DFT results

gaseous TiCl4(py) (name: tetrachloro(pyridine)titanium) was studied in ωB97X-D3(BJ), where its Hirshfeld charge on the Ti atom equals 0.38 e, its Hirshfeld charge on each Cl atom equals -0.16 e and its Hirshfeld charge on the pyridine ligand equals 0.24 e.